Within GGA-PBEsol, a Ca$_3$Zn$_2$Si$_4$(010) slab (C2/m, monoclinic) (4.1-Å-thick slab) is found to have a surface energy per unit area of 1.05 J/m2.

Within GGA-PBEsol, a neutral Co-on-Fe antisite (14-fold site) in Fe3Co4Pt (I4/mmm) (32-atom cell, from the pure elements) is found to have a formation energy E$_f$ of 0.31 eV.